First-principles data

PBE0-D3(BJ)//ωB97X-D3(BJ) predicts that dissociative ionization of gas-phase AlClI by electron impact to give AlCl⁺ + I + 2e⁻ (remark: not checked against measurements) has a thermochemical threshold energy at 0 K of 10.89 eV.
B2GP-PLYP-D3(BJ)//ωB97X-D3(BJ) predicts that the RhF(CO)<sub>2</sub>⁺ + CO + 2e⁻ channel in electron ionization of gas-phase RhF(CO)<sub>3</sub> (remark: not checked against measurements) has a thermochemical threshold energy at 0 K of 11.03 eV.
CCSD(T)//ωB97X-D3(BJ) gives the gas-phase dissociative electron attachment e⁻ + Pd(allyl)F → Pd(allyl)⁻ (rearranged) + F (remark: not checked against measurements) a thermochemical threshold energy at 0 K of 3.54 eV.
r²SCAN-D4//ωB97X-D3(BJ) gives dissociative ionization of gas-phase SiH<sub>3</sub>(SH) by electron impact to give SiH<sub>2</sub>(SH)⁺ + H + 2e⁻ (remark: not checked against measurements) a thermochemical threshold energy at 0 K of 11.06 eV.
B2GP-PLYP-D3(BJ)//ωB97X-D3(BJ) predicts that dissociative electron ionisation of isolated Ru(PF<sub>3</sub>)<sub>4</sub> (products: Ru(PF<sub>3</sub>)<sub>3</sub>, PF<sub>3</sub>⁺, 2 e⁻) (remark: not checked against measurements; a ground state's spin is unsure) has a thermochemical threshold energy at 0 K of 13.27 eV.
B2GP-PLYP-D3(BJ)//ωB97X-D3(BJ) gives the gas-phase dissociative ionization e⁻ + InMe2(SiMe3) → InMe(SiMe3) + CH3⁺ + 2 e⁻ (remark: not checked against measurements) a thermochemical threshold energy at 0 K of 12.35 eV.
ωB97M-V//ωB97X-D3(BJ) gives the gas-phase ion-pair formation e⁻ + TeMe(SMe) → Te(SMe)⁻ + CH3⁺ + e⁻ (remark: not checked against measurements) a thermochemical threshold energy at 0 K of 9.95 eV.
CCSD(T)//ωB97X-D3(BJ) predicts that the gas-phase DEA channel GaH(NH<sub>3</sub>) + e⁻ → Ga(NH<sub>3</sub>)⁻ (as loosely bound fragments) + H (remark: not checked against measurements) has a thermochemical threshold energy at 0 K of 2.73 eV.